DFT results

We ran r2SCAN+rVV10 on LaYO4 (P1) (+3% biaxial strain in the (010) plane) and found that its average volume per atom is 14.5 Å³/atom.